Computed values

| formula | symmetry | system | method | remark | result |
|---|---|---|---|---|---|
| Zn$_{5}$Ag$_{2}$Rh | I4/mmm, #139 | - | DFT-PBEsol | - | bulk modulus 131 GPa |
| Ni$_{3}$PdN | C2/m, #12 | neutral vacancy on the Ni sublattice (site 2 of 3), supercell size: 30 atoms, reference: pure elements | N12 | doubtful: it includes the strain energy of another functional's geometry | energy of formation 1.2 eV |